| Formula | Symmetry | System | Theory | Remark | Substitution energy E_sub [eV] |
|---|---|---|---|---|---|
| Ga3Al5N7As | Cm | Sn_Ga (site 1 of 3), sublattice concentration 1/6 | hybrid DFT (HSE06) | doubtful: the cell isn't fully relaxed | 2.71 |
| BaMg2Si2 | I4/mmm | La substituting for Ba, 1 in 5 | DFT (PBEsol) | - | -0.20 |
| Sc5Co2Ag | Fmmm | Cd substituting for Ag, 1 in 4 | r2SCAN+SOC | doubtful: it includes the strain energy of another functional's geometry | 0.06 |
| magnesium vanadium oxide MgV2O6 | C2/m | H_O (2-fold site), sublattice concentration 1/36 | N12 | doubtful: it includes the strain energy of another functional's geometry | 3.82 |
| RhCo8S8 | I4/mmm | Zn substituting for Co, 1 in 16 | DFT (PBEsol) | - | 1.29 |
| CuZn15 intermetallic | P-6m2 | Ga_Zn (site 1 of 5), sublattice concentration 1/45 | DFT (PBEsol) | doubtful | 0.33 |
| ZrZn3 intermetallic | Pm-3m | W_Zr, sublattice concentration 1/8 | optB88-vdW | doubtful: it includes the strain energy of another functional's geometry | 1.65 |
| V6WSi | Pm-3 | Hf substituting for V, 1 in 24 | DFT (PBEsol) | - | 0.94 |
| NbMo3S7Se | Pm | Cr_Mo (next to 6 S), sublattice concentration 1/6 | PET-OMat-S (machine-learned potential) | doubtful: it includes the strain energy of another functional's geometry | 0.76 |
| hafnium nickel boride HfNi2B2 | I4/mmm | Ti_Hf, sublattice concentration 1/5 | DFT (PBEsol) | - | 0.38 |
| 3R β-CuCNS | R3m | Fe substituting for Cu, 1 in 8 | DFT (r2SCAN) | - | 0.63 |
| Zr6C2N | P-31m | Hf_Zr, sublattice concentration 1/18 | PET-OMat-S (machine-learned potential) | - | -0.07 |
| magnesium manganese indium sulfide MgMnIn4S8 | R3m | P_S (next to 3 In and 1 Mg), sublattice concentration 1/16 | DFT (PBEsol) | not the ground state | 1.79 |
| monoclinic CaGe2O5 | - | Zn_Ge (6-fold site), sublattice concentration 1/8 | DFT (r2SCAN) | - | 4.53 |
| Nb4VC2N3 | P3m1 | Co_V, sublattice concentration 1/4 | DFT-LDA | doubtful: it includes the strain energy of another functional's geometry | 2.37 |
| ZrNiCuAl | F-43m | Pb substituting for Al, 1 in 8 | r2SCAN+rVV10+SOC | doubtful | 1.27 |
| hafnium germanide Hf3Ge2 | P4/mbm | Ru_Hf (6-fold site), sublattice concentration 1/18 | OFR2 | doubtful: it includes the strain energy of another functional's geometry | 1.60 |
| CaAuZn3 intermetallic | C2/c | In_Au, sublattice concentration 1/6 | DFT (r2SCAN) | - | 0.83 |
| hafnium zirconium bismuth arsenide Hf3ZrBi2As2 | P3m1 | Si_As (next to 6 Hf), sublattice concentration 1/8 | OFR2 | doubtful: it includes the strain energy of another functional's geometry | 0.69 |
| CuZnP2O7 | C2 | As_O (site 1 of 4), sublattice concentration 1/28 | DFT (r2SCAN) | - | 5.54 |
| In2Ga2Al3As7 | Cm | P substituting for As (site 3 of 4), 1 in 14 | hybrid DFT (HSE06) | doubtful: it includes the strain energy of another functional's geometry | -0.06 |
| silver bismuth selenide Ag3BiSe4 | C2/m | Sb_Se (next to 4 Ag and 2 Bi), sublattice concentration 1/16 | hybrid DFT (HSE06) | doubtful: it includes the strain energy of another functional's geometry | 0.57 |
| niobium selenide Nb5Se4 | I4/m | S_Se, sublattice concentration 1/12 | DFT (r2SCAN) | - | -0.50 |
| YZnIn6 intermetallic | P4/mmm | Al_In (site 1 of 2), sublattice concentration 1/24 | OFR2 | doubtful: it includes the strain energy of another functional's geometry | 0.30 |
| IrRhNiAl3 intermetallic | P3m1 | Si_Al (next to 3 Ir, 2 Ni and 3 Rh), sublattice concentration 1/18 | DFT (r2SCAN) | - | 0.90 |
| TiNi2Sn intermetallic | Fm-3m | Sb_Sn, sublattice concentration 1/8 | DFT (PBEsol) | - | 0.23 |
| VSnS2Se2 | P-3m1 | Ga_V, sublattice concentration 1/4 | r2SCAN+rVV10 | - | 1.68 |
| CdZnSiO4 | Cm | Au_Zn (3-fold site), sublattice concentration 1/4 | r2SCAN+D3(BJ)-ATM | - | 4.58 |
| 2H-NbS2 | P63/mmc | Bi substituting for S, 1 in 16 | BEEF-vdW | - | 1.85 |
| lanthanum iridium oxide La4IrO7 | C2/m | Ba_La (8-fold site), sublattice concentration 1/12 | DFT (PBEsol) | doubtful: two programs disagree under PBEsol | 2.77 |
| Sr3Mg2 intermetallic | P4/mbm | La_Sr (14-fold site), sublattice concentration 1/24 | r2SCAN+SOC | doubtful: it includes the strain energy of another functional's geometry | 0.48 |
| cesium rhenium selenide Cs4Re6Se13 | C2/c | W_Re (site 2 of 3), sublattice concentration 1/12 | PET-OMat-S (machine-learned potential) | - | -0.29 |